Ag₂Au₃CuZn₈ (Pm, No. 6) was studied in r2SCAN meta-GGA, where its theoretical density equals 10.26 g/cm³, its mean NN distance equals 2.552 angstrom, its unit-cell parameter a equals 7.361 angstrom, its cell length b equals 4.335 angstrom, its unit-cell parameter c equals 7.506 angstrom and its interaxial angle β in the conventional cell equals 109.7 deg.
Within r2SCAN meta-GGA, Al₃AsInSb₃ (P1, No. 1) is found to have a unit-cell parameter a of 4.343 angstrom, a cell length b of 7.510 angstrom and a unit-cell parameter c of 7.534 angstrom.
Within optB88-vdW, a Cd-for-Ag substitution in AgGa₂Se₄ (P4̄2m, No. 111) (1 in every 4 substituted) is found to have a density of electronic states g(E) within roughly 0.4 eV on either side of the Fermi level of 0.396 states/eV per atom.
The (110) surface of Nb5W4Mo (P4/mmm) (6.8 Å film) was studied in r2SCAN meta-GGA, where its γ_surf equals 3.0 J m⁻².
Within HSE12s, a Sc-for-Nb substitution (site 1 of 3) in Nb₅Ru (C2/m, No. 12) (1 in every 20 substituted) is found to have a density of electronic states g(E) within roughly 0.4 eV on either side of the Fermi level of 0.746 states/eV per atom.
A (101̄0)-oriented surface of AuClRb₂ (R3̄m, No. 166) (5.4-Å-thick slab) was studied in optB88-vdW (remark: doubtful: it includes the strain energy of another functional's geometry), where its γ_surf equals 0.3 J m⁻².
The (001) surface of ZrNbNiSi2 (C2/m) (8.2 Å film) was studied in optB88-vdW, where its work function Φ equals 3.3 eV.
Mo₂ReSe₆ (Cm, No. 8) was studied in rVV10, where its density of electronic states g(E) within roughly 0.2 eV on either side of the Fermi level equals 0.518 states/eV per atom.
The (11-20) surface of RbNiBr3 (P63/mmc) (14.5 Å film) was studied in DFT (PBEsol) (remark: not the ground state), where its ionization potential (IP) equals 5.2 eV.
A Si-for-Sb substitution in Ni₂SbSc (Fm3̄m, No. 225) (1 in every 8 substituted) was studied in revTPSS, where its density of electronic states g(E) within roughly 0.4 eV on either side of the Fermi level equals 0.483 states/eV per atom.
Neutral Zn on the Cr site in AlCr₃Se₈Zn₂ (R3̄m, No. 166) (periodic cell with 28 atoms) was studied in r2SCAN+rVV10 (remark: doubtful: the moment doesn't fit the electron count, so bands are partly filled on this k-mesh), where its M_tot per cell equals 14.15 μ_B and its maximum spin magnetic moment on a single atom equals 3.031 μ_B.
CsHg₂Se₂Te₂Tl (C2, No. 5) was studied in mTASK (remark: doubtful), where its direction-averaged hole mass mh (harmonic mean) equals 1.812 m_e.
A (112̄0)-oriented surface of AcF₆Ga (R3̄m, No. 166) (7.1-Å-thick slab) was studied in DFT (PBEsol), where its electron affinity equals 3.0 eV.
Within PET-OMAD-S (machine-learned potential), Li₃Ru₂ZnZr₆ (I4mm, No. 107) is found to have a Hill-averaged shear modulus GH of 34.32 GPa, an E_Hill of 91.46 GPa, a maximum zone-centre vibrational frequency of the computational cell of 403.5 cm-1, an energy of mixing ΔE_mix (reference states: Zr₃RuZn₂ and Zr₃RuLi₂, both in space group P4/mmm) of -17.45 meV per atom, a polycrystalline Poisson's ratio ν (Hill average) of 0.333 and a longitudinal wave velocity of the polycrystalline aggregate of 4.564 km s⁻¹.
NiO₆Y₂Zn (R3̄, No. 148) was studied in DFT (PBEsol), where its bulk modulus B0 equals 161 GPa.
Within r2SCAN+SOC, a (110)-oriented surface of HfN₄TiZr₂ (P4mm, No. 99) (4.5-Å-thick slab) (remark: doubtful: it includes the strain energy of another functional's geometry) is found to have a γ_surf of 1.6 J m⁻².